crystal, system, method, remark, result
H-terminated Si(111) (one H per surface Si atom), "etch step (*Si)3Si• + CHF3(g) → (*Si)3SiF + CHF2(g) (the dangling bond taking F from CHF3), lateral cell size: 1.15 nm²", rev-vdW-DF2//r²SCAN+rVV10, r2SCAN+rVV10 missed its lab check on barriers; semilocal DFT tends to lower or remove radicals' barriers, "activation barrier relative to the adsorbed reactants 0.94 eV; relative TS energy (separated reactants = 0) 0.81 eV; reverse activation barrier with respect to the adsorbed final state 1.23 eV; largest forward energy span between any two states of the reaction profile, including desorption 0.94 eV"
(2×1)-reconstructed Si0.5Ge0.5(100) with each dimer atom capped by one H, "reaction Ge-H* + Ge2H6 → Ge-GeH2(GeH3)* + H2, 1.22 nm² periodic slab model", ωB97M-V//r²SCAN+rVV10, r2SCAN+rVV10 missed its lab check on barriers; a lower path may exist; one random arrangement of the alloy, activation energy from the adsorbed state 2.31 eV; E_TS − E(separated reactants) 1.80 eV
"amorphous SiO2 surface with OSiMe3 and OH coverages of 2.1 and 2.1 nm⁻², respectively", "etch step (*O)3Si(OH) + HCl(g) → (*O)2SiCl(OH) + *OH (HCl breaking the Si-O back bond), Si site, reactant r(Si-O) = 1.61, 1.61, 1.62, 1.65 Å, rupture of the 1.65 Å bond, A_cell = 1.45 nm²", rev-vdW-DF2//r²SCAN+rVV10, r2SCAN+rVV10 missed its lab check on barriers; one patch of a glass that a learned potential made; one site of one small amorphous model; the reference surface relaxed to a lower form, activation barrier relative to the adsorbed reactants 1.92 eV; relative TS energy (separated reactants = 0) 1.62 eV; back-reaction barrier 0.25 eV; overall activation energy (maximum energy increase from any state to any subsequent state) 1.92 eV
Ge(100)-(2×1):H with one H on each dimer atom, "etch step (*Ge)2(*GeH)GeH + H2O(g) → (*Ge)(*GeH)GeH(OH) + *GeH (H2O breaking the Ge-Ge back bond), in-plane supercell area: 1.28 nm2", r²SCAN+rVV10, this method missed its lab check on barriers, "activation barrier relative to the adsorbed state 1.69 eV; transition-state energy vs. reactants at infinite separation 1.43 eV; transition-state energy relative to the final state, E_TS − E_FS 0.73 eV; overall energy barrier (largest energy rise from any state to any later state) 1.69 eV"